DFT results

PbHgTe2 [Amm2], at 4 GPa
functional: DFT (r2SCAN)
DOS near E$_{F}$ (about ±0.2 eV): 0.394 states/eV per atom
avg. Fermi velocity v$_{F}$: 4.967 10⁵ m/s